Task: estimate the dielectric-dependent range-separated hybrid r²SCAN result for 2% biaxially compressed free-standing ML 2H-WSe2 containing one O_Se defect.
Answer: preferred charge state when the Fermi level lies at the middle of the band gap 0.00 e and only thermodynamically stable charge state 0.00 e